Calculated properties

We ran DFT-PBEsol on 15R-silicon carbide (uniaxial strain ∥ [1-100]: +1.6%) and found that its hole mass (harmonic mean over directions) is 0.712 m_e, its energy relative to the unstrained cell is 3.757 meV/atom and its uniaxial stress, positive in tension is 7.307 GPa. Measurements on unstrained SiC (6H, P63mc) find a hole mass of 1 m_e (single overall value).

We ran RS-DDH on scandium aluminate (ScAlO₃) (P2₁/m) and found that its calculated band gap is 8.0 eV.

We ran PET-OMat-S (machine-learned potential) on Sr₂Au₃ZnGa₄ (P-4m2) (remark: without LO-TO splitting) and found that its highest zone-center phonon frequency is 166 cm-1.

When TiPtTe₄ (P2/m) is calculated with r2SCAN+D3(BJ), the volume is 27 Å³/atom.